Simulation summary

At the PBEsol+DMFT level, orthorhombic V2MoS8 (Cmm2) (at 1.5 GPa) shows a long-time d-shell moment in the paramagnet (maximum over sites) of 0.136 Bohr magnetons, an instantaneous d-shell moment (maximum over sites) of 1.737 Bohr magnetons and a mass enhancement m*/m of 1.091. According to PBEsol+DMFT, SrMnSn3 (Pm-3m) (remark: not the ground state) has a long-time d-shell moment in the paramagnet (maximum over sites) of 3.347 Bohr magnetons and an instantaneous d-shell moment (maximum over sites) of 3.581 Bohr magnetons. According to PBEsol+DMFT, In2Ti2O7 (C2/m) (-2% biaxial strain in the (001) plane) has a long-time d-shell moment in the paramagnet (maximum over sites) of 0.000 Bohr magnetons and an instantaneous d-shell moment (maximum over sites) of 1.196 Bohr magnetons. According to PBEsol+DMFT, hexagonal Ti3VC2P2 (P-6m2) (P-6m2 order with 20% unlike pairs) has a long-time d-shell moment in the paramagnet (maximum over sites) of 0.177 Bohr magnetons, an instantaneous d-shell moment (maximum over sites) of 1.785 Bohr magnetons and a mass enhancement m*/m of 1.138. According to PBEsol+DMFT, tetragonal HfFe6Ir (P4/mmm) (on the lattice of VFe6Ir) has a long-time d-shell moment in the paramagnet (maximum over sites) of 1.914 Bohr magnetons and an instantaneous d-shell moment (maximum over sites) of 2.414 Bohr magnetons. According to PBEsol+DMFT, monoclinic Tl2Ti2O7 (C2/m) has a long-time d-shell moment in the paramagnet (maximum over sites) of 0.000 Bohr magnetons and an instantaneous d-shell moment (maximum over sites) of 1.198 Bohr magnetons. At the PBEsol+DMFT level, orthorhombic HMnOI (Pmc2_1) (-3% biaxial strain in the (010) plane) shows a long-time d-shell moment in the paramagnet (maximum over sites) of 4.877 Bohr magnetons and an instantaneous d-shell moment (maximum over sites) of 4.889 Bohr magnetons. At the PBEsol+DMFT level, rhombohedral Ru5Cu2Ni (R-3m) shows a long-time d-shell moment in the paramagnet (maximum over sites) of 0.522 Bohr magnetons, an instantaneous d-shell moment (maximum over sites) of 1.673 Bohr magnetons and a mass enhancement m*/m of 1.413. At the PBEsol+DMFT level, hexagonal Co4PdCu (P-6) (on the lattice of Co4NiCu) shows a long-time d-shell moment in the paramagnet (maximum over sites) of 0.981 Bohr magnetons, an instantaneous d-shell moment (maximum over sites) of 1.640 Bohr magnetons and a mass enhancement m*/m of 2.441. At the PBEsol+DMFT level, monoclinic W5Co2Ni5 (C2/m) shows a long-time d-shell moment in the paramagnet (maximum over sites) of 0.227 Bohr magnetons, an instantaneous d-shell moment (maximum over sites) of 1.469 Bohr magnetons and a mass enhancement m*/m of 1.283. At the PBEsol+DMFT level, tetragonal TiCo4Si3 (I4/mmm) (at 9 GPa) shows a long-time d-shell moment in the paramagnet (maximum over sites) of 0.230 Bohr magnetons, an instantaneous d-shell moment (maximum over sites) of 1.587 Bohr magnetons and a mass enhancement m*/m of 1.408. At the PBEsol+DMFT level, rhombohedral CaRhBr6 (R-3) shows a long-time d-shell moment in the paramagnet (maximum over sites) of 0.208 Bohr magnetons, an instantaneous d-shell moment (maximum over sites) of 1.258 Bohr magnetons and a mass enhancement m*/m of 1.085. According to PBEsol+DMFT, cubic CoIr3Ga4 (Im-3m) has a long-time d-shell moment in the paramagnet (maximum over sites) of 0.404 Bohr magnetons, an instantaneous d-shell moment (maximum over sites) of 1.434 Bohr magnetons and a mass enhancement m*/m of 1.378. According to PBEsol+DMFT, hexagonal close-packed Ru has a long-time d-shell moment in the paramagnet (maximum over sites) of 0.064 Bohr magnetons, an instantaneous d-shell moment (maximum over sites) of 1.585 Bohr magnetons and a mass enhancement m*/m of 1.186. At the PBEsol+DMFT level, trigonal SrFeRuO6 (P-31m) shows a long-time d-shell moment in the paramagnet (maximum over sites) of 2.920 Bohr magnetons and an instantaneous d-shell moment (maximum over sites) of 3.179 Bohr magnetons. At the PBEsol+DMFT level, tetragonal WNi2 (I4/mmm) (on the lattice of NbNi2) shows a long-time d-shell moment in the paramagnet (maximum over sites) of 0.070 Bohr magnetons, an instantaneous d-shell moment (maximum over sites) of 1.060 Bohr magnetons and a mass enhancement m*/m of 1.224. At the PBEsol+DMFT level, hexagonal Nb2AuC (P6_3/mmc) (+2% biaxial strain in the (11-20) plane) shows a long-time d-shell moment in the paramagnet (maximum over sites) of 0.056 Bohr magnetons, an instantaneous d-shell moment (maximum over sites) of 1.697 Bohr magnetons and a mass enhancement m*/m of 1.077. At the PBEsol+DMFT level, tetragonal PrTiGe (P4/nmm) shows a long-time d-shell moment in the paramagnet (maximum over sites) of 0.344 Bohr magnetons, an instantaneous d-shell moment (maximum over sites) of 1.651 Bohr magnetons and a mass enhancement m*/m of 1.207. At the PBEsol+DMFT level, Fe2Rh3Pt2Ni (Amm2) shows a long-time d-shell moment in the paramagnet (maximum over sites) of 2.216 Bohr magnetons and an instantaneous d-shell moment (maximum over sites) of 2.621 Bohr magnetons. At the PBEsol+DMFT level, rhombohedral Cr3Se4 (R-3) shows a long-time d-shell moment in the paramagnet (maximum over sites) of 0.418 Bohr magnetons, an instantaneous d-shell moment (maximum over sites) of 1.994 Bohr magnetons and a mass enhancement m*/m of 1.401. At the PBEsol+DMFT level, rhombohedral MoSbF6 (R-3) (on the lattice of MoBiF6) shows a long-time d-shell moment in the paramagnet (maximum over sites) of 2.882 Bohr magnetons and an instantaneous d-shell moment (maximum over sites) of 2.973 Bohr magnetons. According to PBEsol+DMFT, cubic TaRuPd4 (F-43m) has a long-time d-shell moment in the paramagnet (maximum over sites) of 0.852 Bohr magnetons, an instantaneous d-shell moment (maximum over sites) of 1.704 Bohr magnetons and a mass enhancement m*/m of 1.870. At the PBEsol+DMFT level, tetragonal Ba2NbO4 (I4/mmm) shows a long-time d-shell moment in the paramagnet (maximum over sites) of 0.377 Bohr magnetons, an instantaneous d-shell moment (maximum over sites) of 1.484 Bohr magnetons and a mass enhancement m*/m of 1.399. At the PBEsol+DMFT level, TiCo2Si6 (P-3m1) shows a long-time d-shell moment in the paramagnet (maximum over sites) of 0.106 Bohr magnetons, an instantaneous d-shell moment (maximum over sites) of 1.629 Bohr magnetons and a mass enhancement m*/m of 1.118. According to PBEsol+DMFT, tetragonal Ba4CuAgIn2O8 (I4/mmm) has a long-time d-shell moment in the paramagnet (maximum over sites) of 0.003 Bohr magnetons, an instantaneous d-shell moment (maximum over sites) of 0.358 Bohr magnetons and a mass enhancement m*/m of 1.000. According to PBEsol+DMFT, tetragonal Ba2MnSeO6 (P4/mmm) (remark: not the ground state) has a long-time d-shell moment in the paramagnet (maximum over sites) of 3.331 Bohr magnetons and an instantaneous d-shell moment (maximum over sites) of 3.515 Bohr magnetons. At the PBEsol+DMFT level, monoclinic RuInO4 (P2_1/c) shows a long-time d-shell moment in the paramagnet (maximum over sites) of 2.285 Bohr magnetons and an instantaneous d-shell moment (maximum over sites) of 2.626 Bohr magnetons. According to PBEsol+DMFT, cubic Fe5Al3 (Im-3m) has a long-time d-shell moment in the paramagnet (maximum over sites) of 2.112 Bohr magnetons and an instantaneous d-shell moment (maximum over sites) of 2.468 Bohr magnetons. According to PBEsol+DMFT, Na2LiNiH6 (Fm-3m) has a long-time d-shell moment in the paramagnet (maximum over sites) of 0.135 Bohr magnetons, an instantaneous d-shell moment (maximum over sites) of 1.006 Bohr magnetons and a mass enhancement m*/m of 1.152. At the PBEsol+DMFT level, tetragonal SrCaRu2O6 (P4/mmm) (on the lattice of SrCaSn2O6) shows a long-time d-shell moment in the paramagnet (maximum over sites) of 1.281 Bohr magnetons, an instantaneous d-shell moment (maximum over sites) of 1.881 Bohr magnetons and a mass enhancement m*/m of 2.695. According to PBEsol+DMFT, hexagonal Fe6GaGe (P-6m2) (-2% biaxial strain in the (0001) plane) has a long-time d-shell moment in the paramagnet (maximum over sites) of 1.540 Bohr magnetons, an instantaneous d-shell moment (maximum over sites) of 2.216 Bohr magnetons and a mass enhancement m*/m of 3.907. At the PBEsol+DMFT level, B27 TiSi (+4.5% shear strain between [001] and [010]) shows a long-time d-shell moment in the paramagnet (maximum over sites) of 0.036 Bohr magnetons, an instantaneous d-shell moment (maximum over sites) of 1.639 Bohr magnetons and a mass enhancement m*/m of 1.138.